At the HSE06 (relaxed in HSE06) level, the F_O defect in amorphous InGaZnO₄ with a low mass density of 4.75 g cm⁻³ (at the oxygen site bound to gallium at 1.83 and 1.85 Å and to zinc at 1.90 Å before defect formation) (remark: a learned potential made the glass; not checked against measurements; one site in one model) shows a Fermi level, counted upwards from the conduction band minimum, at which the ion takes two electrons and parts into a neutral O vacancy and a distant ion (charge +1) of 0.42 eV.